Computed values

Formula & Symmetry & Theory & Incompressibility [GPa] \\
\hline
Hf3NbAl8 & R3m, #160 & DFT (r2SCAN) & 133 \\
RhIr2Sn4 & R-3m & DFT (r2SCAN) & 144 \\
LaNi2PtB & Imma, #74 & DFT (r2SCAN) & 139 \\
Y2AuGa2 & C2/m, #12 & DFT (r2SCAN) & 87 \\
Ru4Ir5 & I4/mmm & DFT (r2SCAN) & 363 \\
KNaPtP2 & Cmcm, #63 & DFT (r2SCAN) & 33 \\
Hf2ZrS6 & C2/m, #12 & r²SCAN+rVV10 & 37 \\
V2Co3Ni3 & Pmmm, #47 & DFT (r2SCAN) & 200 \\
SrRhGa & P4/nmm, #129 & DFT (r2SCAN) & 41 \\
C5H13Cl3N2Zn & P21 & r²SCAN+rVV10 & 15 \\
SrPt6Al12 & R-3m, #166 & DFT (r2SCAN) & 123 \\
La2CrPd3As4 & P-4m2, #115 & DFT (r2SCAN) & 107 \\
Li3TaO4 & I4/mmm & DFT (r2SCAN) & 120 \\
ScCoRhGa & F-43m, #216 & DFT (r2SCAN) & 144 \\
SrGeV2O8 & P-3, #147 & DFT (r2SCAN) & 38 \\
GaRhTaO6 & P42nm, #102 & DFT (r2SCAN) & 238 \\